According to r²SCAN+rVV10, a neutral C atom on N's site in In-adatom-stabilized clean InN(0001)-(2×2) surface (1.30 nm² cell) (remark: its electronic state is in doubt; the polar slab has an unscreened field) has a mean length of the C atom's bonds to the host (in the fourth atomic layer) of 2.18 Å.
According to r²SCAN+rVV10, a neutral C atom on Si's site in H/Si(001)-(2×1) with ε∥ = −1.5% (2.29 nm² cell) has an average C–host bond length in the topmost atomic layer of 1.95 Å, an average bond length between C in the second atomic layer and its host neighbors of 1.96 Å, a mean length of the C atom's bonds to the host (in the third atomic layer (between the dimer rows)) of 2.00 Å, a mean length of the C atom's bonds to the host (in the third atomic layer (under a dimer row)) of 1.96 Å, a mean length of the C atom's bonds to the host (in the fourth atomic layer (between the dimer rows)) of 2.01 Å and a mean length of the C atom's bonds to the host (in the fourth atomic layer (under a dimer row)) of 1.98 Å.
At the r²SCAN+rVV10 level, a neutral C atom on As's site in clean GaAs(001)-c(4×4)β (1.28 nm² cell) shows an average C–host bond length in the topmost atomic layer of 1.96 Å, a mean length of the C atom's bonds to the host (in the second atomic layer (a fourfold site next to two anions)) of 2.03 Å, a mean length of the C atom's bonds to the host (in the second atomic layer (a threefold site next to one anion)) of 1.97 Å, a mean length of the C atom's bonds to the host (in the fourth atomic layer) of 2.01 Å, a mean C-host bond distance (C in the 6th atomic layer) of 2.03 Å and a mean length of the C atom's bonds to the host (in the eighth atomic layer) of 2.03 Å.
According to r²SCAN+rVV10, a neutral C atom on N's site in bare GaN(10-10) surface (1.32 nm² cell) has an average C–host bond length in the topmost atomic layer of 1.92 Å, an average bond length between C in the second atomic layer and its host neighbors of 1.95 Å, an average bond length between C in the third atomic layer and its host neighbors of 1.99 Å, a mean length of the C atom's bonds to the host (in the fourth atomic layer) of 1.97 Å and a mean C-host bond distance (C in the 6th atomic layer) of 1.97 Å.
At the r²SCAN+rVV10 level, a neutral C atom on Si's site in clean Si(001)-2×1 terminated by a monolayer of Sb (2.36 nm² cell) shows a mean length of the C atom's bonds to the host (in the third atomic layer (between the dimer rows)) of 2.00 Å, a mean length of the C atom's bonds to the host (in the third atomic layer (under a dimer row)) of 1.97 Å, a mean length of the C atom's bonds to the host (in the fourth atomic layer (between the dimer rows)) of 2.01 Å, a mean length of the C atom's bonds to the host (in the fourth atomic layer (under a dimer row)) of 1.98 Å, a mean C-host bond distance (C in the 6th atomic layer) of 2.01 Å and a mean length of the C atom's bonds to the host (in the ninth atomic layer) of 2.01 Å.
At the r²SCAN+rVV10 level, a neutral C atom on Ge's site in clean Ge(111)-2x2, adatom model (1.66 nm² cell) shows a mean length of the C atom's bonds to the host (in an adatom's place) of 2.11 Å, a mean length of the C atom's bonds to the host (in the top atomic layer (a site that bears an adatom)) of 2.11 Å, a mean length of the C atom's bonds to the host (in the top atomic layer (a threefold site)) of 1.93 Å, an average bond length between C in the second atomic layer and its host neighbors of 2.15 Å, an average bond length between C in the third atomic layer and its host neighbors of 2.06 Å and a mean C-host bond distance (C in the 6th atomic layer) of 2.09 Å.